DFT results

compound	theory	remark	net magnetic moment μ [μB per atom]
gillespite I (FeBaSi4O10)	r2SCAN+U	-	0.2
monoclinic copper(II) fluoride	revPBE+D3	in its own antiferromagnetic order	0.0
Fe2P-type Pd2Ge	LAK	-	0.0
palladosilicide (palladium silicide)	r2SCAN+D3	-	0.0